Formula, Symmetry, Case, Method, Remark, Result
Ge3 Sb2 Se3 Te3, "Cm, #8", "In incorporated on the Ge sublattice (site 2 of 3), on 1 of 9 sublattice sites", r2SCAN+rVV10+SOC, -, DOS near E_F (about ±0.4 eV) 0.274 states/eV per atom
ordered In0.5Al0.5Se(010) surface, "Cc, #9", 4.3 Å thin film, LDA, -, IP 5.19 eV
V4W3Mn, P4/mmm, -, PET-OMat-S (machine-learned potential), without LO-TO splitting, top zone-centre optical mode 336 cm⁻¹
Ga1 Li1 O6 Pb2, "P-31m, #162", -, PBEsol, -, formation energy per atom -1.18 eV per atom
S1 Zn2 Zr4, "C2/m, #12", -, vdW-DF3-opt2, doubtful: it includes the strain energy of another functional's geometry, formation energy per atom -0.68 eV per atom
La4RhIn, C2/c, -, r2SCAN+SOC, -, DOS near E_F (about ±0.4 eV) 0.950 states/eV per atom
Ag2 Al4 Cu1 Ir1, "P3m1, #156", "neutral Ag-on-Al antisite defect (next to 3 Ir), 32-atom host supercell", HSE03, -, DOS near E_F (about ±0.4 eV) 0.232 states/eV per atom
La2 P1 Sb2 Sc2(100) surface, "I4/mmm, #139", 9.6 Å thin film, HSE06, -, computed energy gap 0.00 eV
C2 N3 Nb4 W1, "P3m1, #156", "Si incorporated on the C sublattice (site 2 of 2), 25% Si substitution", rev-vdW-DF2, -, DOS near E_F (about ±0.4 eV) 0.347 states/eV per atom
Ta3SiGe4, P-43m, -, HSE06, -, DOS near E_F (about ±0.4 eV) 0.547 states/eV per atom
Ge1 La1 O1 Rh1, "P4/nmm, #129", -, GAM, -, DOS near E_F (about ±0.2 eV) 0.283 states/eV per atom
Cu7 Pd2, "P-31m, #162", -, MACE-MPA-0 (machine-learned potential), -, G_Hill 53.26 GPa; Young's modulus E in the Hill approximation 142.3 GPa; elastic stiffness coefficient c11 227.7 GPa; elastic stiffness coefficient c12 110.5 GPa; elastic stiffness coefficient c13 92.31 GPa; elastic stiffness coefficient c33 253.4 GPa
Al1 Ni2 Pt3(010) surface, "Cmmm, #65", 11.6 Å thin film, PET-OMat-S (machine-learned potential), -, specific surface energy 1.87 J m-2
tetragonal ZrOS, P4/nmm, "neutral Zr vacancy, 24-atom cell", r2SCAN, -, average outward movement of the atoms coordinating the defect site 0.167 angstrom; largest displacement of a host atom 0.168 angstrom
Mn2Fe3Pd, C2/m, "(010) surface, 5.3 Å film", PBEsol, doubtful, average nearest-neighbour interatomic distance 2.460 angstrom; film thickness measured between the outermost atomic centers 3.825 angstrom; min. internuclear distance 2.412 angstrom
Bi1 In1 S1, "C2/m, #12", -, rVV10, -, B_0 19 GPa